{"formula": "ThGeSe", "sg": "I4/mmm", "xc": "DFT (r2SCAN)", "net spin moment [μB/atom]": 0.00}
{"formula": "CuAu₁₁", "sg": "Cmcm", "xc": "DFT (r2SCAN)", "theoretical density [g/cc]": 17.85, "cohesion energy [eV/atom]": 3.44, "density of states at the Fermi level [per eV per atom]": 0.266}
{"formula": "Mn₂Co₂Ni₂SnGe", "sg": "P4̄m2", "xc": "DFT (r2SCAN)", "net spin moment [μB/atom]": 1.18}
{"formula": "Ga₃Al₄SbAs₄P₂", "sg": "Imm2", "xc": "DFT (r2SCAN)", "formation energy [eV/atom]": -0.53}
{"formula": "TlLa15O24", "sg": "R-3", "xc": "DFT (r2SCAN)", "formation energy [eV/atom]": -3.50}
{"formula": "LiGaSi2O6", "sg": "C2/c", "xc": "DFT (r2SCAN)", "calculated minimum direct band gap [eV]": 5.53}
{"formula": "Mg₅Nb₄O₁₅", "sg": "P1", "xc": "hybrid DFT (HSE06)", "calculated minimum direct band gap [eV]": 4.79}
{"formula": "La₃NiAlS₇(101̄0) surface", "sg": "P6₃", "xc": "DFT (r2SCAN)", "adsorption energy of intact CH₄ (r²SCAN) [eV]": -0.21}